| Compound | Space group | System | Functional | Maximum change in position of a host atom [Å] |
|---|---|---|---|---|
| WSSe | P3m1, No. 156 | neutral sulfur self-interstitial, 36-atom supercell | rev-vdW-DF2 | 1.477 |
| Sr6GaN5 | P63/mcm, No. 193 | neutral gallium self-interstitial, 24-atom supercell | DFT-PBEsol | 2.423 |
| ordered Si0.5Sn0.5 | P3m1, No. 156 | neutral silicon self-interstitial, 24-atom supercell | DFT-PBEsol | 1.490 |
| SnGeO4 | Cmmm | neutral Li interstitial, 24-atom cell | DFT-PBEsol | 0.204 |
| CuAu-ordered GaP0.5As0.5 | - | neutral hydrogen interstitial defect, 32-atom supercell | DFT-PBE | 0.456 |
| ordered Zr0.5Ti0.5H | Pmmm, No. 47 | neutral hydrogen self-interstitial, 32-atom supercell | DFT-PBEsol | 0.051 |
| ordered Mg0.25Cd0.25Zn0.5O | Pm, No. 6 | neutral lithium interstitial defect, 32-atom supercell | DFT (r2SCAN) | 0.251 |
| Pd5InP | P4/mmm, No. 123 | neutral phosphorus self-interstitial, 28-atom supercell | DFT-PBE | 0.103 |
| InGaNAs | P3m1, No. 156 | neutral gallium self-interstitial, 36-atom supercell | DFT-PBEsol | 0.151 |
| elemental silicon (Si) | - | neutral lithium interstitial defect, 32-atom supercell | DFT-PBE | 0.086 |
| Pb5S4Se | C2/m | neutral S interstitial, 30-atom cell | DFT-PBEsol | 1.011 |
| ordered Hf0.5Zr0.5O2 | I41/a, No. 88 | neutral lithium interstitial defect, 24-atom supercell | DFT-PBEsol | 0.301 |
| ordered InP0.25As0.75 | Pmm2, No. 25 | neutral indium self-interstitial, 32-atom supercell | DFT (LDA) | 0.295 |
| rock-salt lead monotelluride | - | neutral tellurium self-interstitial, 32-atom supercell | DFT-PBEsol | 1.341 |
| potassium aluminium molybdate (KAlMo2O8) | P-3m1, No. 164 | neutral molybdenum self-interstitial, 36-atom supercell | DFT-PBE | 0.898 |
| wurtzite ZnS | P63mc | neutral Li interstitial, 36-atom cell | DFT-PBE | 0.139 |
| FeB-type zirconium monosilicide | - | neutral silicon self-interstitial, 32-atom supercell | DFT-PBE | 0.316 |
| Cs2NiO2 | I4/mmm, No. 139 | neutral nickel self-interstitial, 25-atom supercell | DFT-PBEsol | 0.820 |
| 2H-carborundum | - | neutral lithium interstitial defect, -0.75% biaxial strain in the (0001) plane, 48-atom supercell | DFT (r2SCAN) | 0.103 |
| LaGa2 | P6/mmm, No. 191 | neutral oxygen interstitial defect, 24-atom supercell | DFT-PBEsol | 0.363 |
| Ge7C | P-3m1 | neutral Ge interstitial, 48-atom cell | DFT-PBEsol | 2.048 |
| MnCoPt3Ni3 | P-4m2, No. 115 | neutral carbon interstitial defect, 32-atom supercell | DFT (LDA) | 0.132 |
| ordered Hf0.25Zr0.25Ti0.5O2 | Pm, No. 6 | neutral titanium self-interstitial, 24-atom supercell | DFT-PBE | 0.471 |
| B2 AlIr | Pm-3m, No. 221 | neutral boron interstitial defect, 32-atom supercell | DFT-PBE | 0.351 |